Formula & System & Functional & Remark & Quadrupole coupling C_Q of ¹⁷O [MHz] \\
\hline
amorphous InGaZnO4 (cooled at 3 K/ps) & O atom (bonded to 1 In, 1 Ga and 1 Zn; to 2 Ga and 1 Zn without the defect; 2.72 Å from the defect) at an O vacancy holding one H (charge +1; as H on metal; the missing O was bonded to 1 In, 1 Ga and 1 Zn; nearest metals In at 1.7 Å, Ga at 2.1 Å, Zn at 2.2 Å, Zn at 2.8 Å and Ga at 3.0 Å) & LAK on r2SCAN geometries & such values missed their lab check; a learned potential made the glass & 5.11 \\